At the ωB97M-V/SMD//B3LYP-D4 level, the aqueous cleavage of the Si-O bond of Si(OSiH3)3-OH (a cluster model of SiO2) by H3PO4 (3 further explicit waters, etchant at 1 mol/L, associative path) (remark: this method missed its lab check) shows a Δ‡G at 25 °C (greatest increase from the reactants or any preceding local minimum) of 69.3 kJ/mol, a log10(k_Eyring/s⁻¹) per bond at 25 °C with 1 mol/L etchant of 0.6 and a decimal logarithm of the second-order Eyring rate coefficient per bond in dm³ mol⁻¹ s⁻¹ at 25 °C and infinite dilution of 0.6.
At the HSE06 on r²SCAN+rVV10 geometries level, a free-standing (100) film of 4 cation layers cut from body-centred tetragonal (P42/mnm) AlN (indexed on a 5.3 × 5.3 × 3.1 Å cell, bare) (remark: not checked against measurements; the k-mesh can miss a band edge) shows a VBM depth below the mean vacuum level of the two faces of 6.27 eV, a depth of the conduction band minimum below the vacuum level, averaged over both faces of 1.93 eV and a calculated energy gap (counting any surface states) of 4.34 eV.
At the r²SCAN level, Si3N4 in P63/m (β-Si3N4 structure, equibiaxial tensile strain in the (10-10) plane, out-of-plane lattice relaxed) shows an initial biaxial modulus of 510 GPa.
At the B2GP-PLYP-D3(BJ)//ωB97X-D3(BJ) level, gaseous Re(NMe2)⁺ (sextet, cation of: (dimethylamido)rhenium) (remark: a ground state's spin is unsure) shows a relative electronic energy of the quartet state (sextet = 0) of 0.20 eV.
At the rev-vdW-DF2 with HSE06 band edges level, Ti-site Mo in cubic TiSrO3 (using elemental reference phases for the atomic chemical potentials) (remark: not checked against measurements) shows a formation energy for E_F in the middle of the band gap of 1.95 eV and a ground-state defect charge for E_F − E_V = E_g/2 of 2 e.
According to GGA-PBEsol, monoclinic (P21/c) ZrO2 with Sc on 18.8% of the cation sites and compensating vacancies on 4.69% of the O sites (stress-free, one quasi-random Zr26Sc6O61 cell) (remark: not checked against measurements) has a shortest cell edge in the pseudocubic setting of 5.147 Å, a second-longest pseudocubic lattice parameter of 5.177 Å and a longest cell edge in the pseudocubic setting of 5.281 Å.
At the RPBE on rescaled rev-vdW-DF2 geometries level, atomic Si on the Al-terminated θ-CuAl2(001) surface (Si areal density 1.4 nm⁻², minimum-energy site) (remark: the same calculation in rev-vdW-DF2 missed its lab check on pure metals) shows an adsorption energy (Si taken from solid Si, negative if exothermic) of -0.03 eV.
At the PBE0-D3(BJ)//ωB97X-D3(BJ) level, the gas-phase dissociation Mo(C4H6)(CO)2 → Mo(C4H6)(CO) + CO (ligand: butadiene) (remark: not checked against measurements) shows a bond dissociation energy (BDE) at 0 K of 2.06 eV.
According to ωB97X-D3(BJ), the reactant complex of the gas-phase reaction CoCp(CO) + Si(NH2)4 → CoH(NHSi(NH2)3)Cp(CO) (triplet; second reactant: a molecular model of an amino group; surface modeled: silicon nitride) has a relative entropy at 298 K and 1 bar (vs. separated reactants) of -153.9 J/(mol K), a Hirshfeld charge of the first reactant fragment of -0.18 e and a net spin population on the first reactant fragment of 1.95.
At the scalar-relativistic r²SCAN level, a free pair of neutral calcium and cobalt atoms (for the lowest state found, signed by the polarity of the cobalt end) shows a dipole moment at R = 1.1 Å of -3.32 D, a dipole moment at R = 1.2 Å of -3.93 D, a dipole moment at R = 1.3 Å of -4.36 D, a dipole moment at R = 1.4 Å of -4.60 D, a dipole moment at R = 1.5 Å of -4.67 D and a dipole moment at R = 1.6 Å of -4.67 D.
At the r²SCAN+rVV10 level, Ir_2 cluster adsorbed on Ru(0001) (unreacted adsorbed state) (remark: this method missed its lab check) shows an energy of the heaped or upright form less the flat-lying form of 2.91 eV.
According to HSE, O-site N in amorphous In-Zn mixed oxide ([In]:[Zn] = 1:1) (at an O site originally bonded to Zn at 1.96 Å, In at 2.09 Å, In at 2.14 Å, Zn at 2.22 Å, Fermi level at the conduction band minimum, against ½N2 and ½O2) (remark: a learned potential made the glass; not checked against measurements, and a related check on crystals missed; one site in one model; includes a lasting rearrangement of the glass) has a formation energy in charge state +1 of 4.83 eV.